Relaxed structures from a DFT study of MoH2Cp2 adsorbed on Si-terminated tetragonal MoSi2(112) precovered with 4.8 I per nm²

They can include metastable forms and reference structures, such as a clean host or a free molecule. Learned potentials proposed many of the starting structures, and made any amorphous part.

A slab (I8Mo32Si80), relaxed in rev-vdW-DF2 with the first 64 atoms held:
120
Lattice="12.8556 0 0 -0.0108 12.8556 0 0 0 30" pbc="T T F"
Si 0.033 0.033 6
Si 6.461 0.033 6
Si 3.244 3.247 6
Si 9.672 3.247 6
Si 0.028 6.461 6
Si 6.456 6.461 6
Si 3.239 9.675 6
Si 9.667 9.675 6
Si 4.03 0.817 6.673
Si 10.458 0.817 6.673
Si 0.814 4.031 6.673
Si 7.242 4.031 6.673
Si 4.025 7.245 6.673
Si 10.453 7.245 6.673
Si 0.808 10.459 6.673
Si 7.236 10.459 6.673
Mo 1.63 1.631 7.321
Mo 8.058 1.631 7.321
Mo 4.841 4.845 7.321
Mo 11.269 4.845 7.321
Mo 1.624 8.059 7.321
Mo 8.052 8.059 7.321
Mo 4.836 11.273 7.321
Mo 11.263 11.273 7.321
Si 5.657 2.445 7.968
Si 12.085 2.445 7.968
Si 2.44 5.659 7.968
Si 8.868 5.659 7.968
Si 5.652 8.873 7.968
Si 12.079 8.873 7.968
Si 2.435 12.087 7.968
Si 8.863 12.087 7.968
Si 0.015 0.015 8.641
Si 6.443 0.015 8.641
Si 3.226 3.229 8.641
Si 9.654 3.229 8.641
Si 0.01 6.443 8.641
Si 6.438 6.443 8.641
Si 3.221 9.657 8.641
Si 9.649 9.657 8.641
Mo 4.042 0.829 9.289
Mo 10.47 0.829 9.289
Mo 0.826 4.043 9.289
Mo 7.253 4.043 9.289
Mo 4.037 7.257 9.289
Mo 10.465 7.257 9.289
Mo 0.82 10.471 9.289
Mo 7.248 10.471 9.289
Si 1.642 1.643 9.937
Si 8.069 1.643 9.937
Si 4.853 4.857 9.937
Si 11.281 4.857 9.937
Si 1.636 8.071 9.937
Si 8.064 8.071 9.937
Si 4.847 11.285 9.937
Si 11.275 11.285 9.937
Si 5.639 2.427 10.609
Si 12.066 2.427 10.609
Si 2.422 5.641 10.609
Si 8.85 5.641 10.609
Si 5.633 8.855 10.609
Si 12.061 8.855 10.609
Si 2.417 12.069 10.609
Si 8.845 12.069 10.609
Mo 9.658 3.227 11.24
Mo 0.004 6.443 11.25
Mo 0.019 0.021 11.254
Mo 6.455 0.006 11.28
Mo 3.24 3.223 11.278
Mo 6.43 6.457 11.271
Mo 3.253 9.656 11.282
Mo 9.641 9.671 11.254
Si 10.447 0.824 11.84
Si 0.801 4.012 11.848
Si 7.234 10.461 11.827
Si 7.231 4.02 11.871
Si 4.015 7.245 11.859
Si 10.445 7.242 11.855
Si 0.796 10.454 11.864
Si 4.035 0.829 11.975
Si 4.86 11.199 12.64
Si 8.08 1.651 12.731
Si 4.832 4.826 12.721
Si 11.266 4.851 12.684
Si 8.069 8.038 12.719
Si 1.629 8.063 12.75
Si 11.287 11.268 12.714
Si 1.611 1.583 12.753
Mo 12.043 2.418 13.142
Mo 8.857 5.631 13.13
Mo 2.378 5.653 13.091
Mo 12.051 8.833 13.122
Mo 2.4 12.018 13.141
Mo 5.694 2.432 13.18
Mo 8.832 12.068 13.181
Mo 5.625 8.807 13.283
Si 9.751 3.246 13.827
Si 2.934 3.363 13.806
Si 0.033 6.487 13.841
Si 9.78 9.609 13.844
Si 6.484 0.052 13.864
Si 6.509 6.353 13.858
Si 3.241 9.63 13.876
Si 0.086 12.83 13.868
Si 10.582 0.627 14.299
Si 7.516 10.242 14.262
Si 4.117 6.866 14.436
Si 7.485 3.765 14.472
Si 0.574 4.147 14.457
Si 10.466 7.104 14.471
Si 0.888 10.214 14.468
Si 4.229 12.576 14.702
I 4.359 2.679 15.768
I 6.505 9.002 16.19
I 0.531 3.911 16.949
I 3.8 6.736 16.934
I 7.754 3.707 16.984
I 10.451 7.189 16.97
I 0.695 10.255 16.959
I 4.434 12.037 17.155
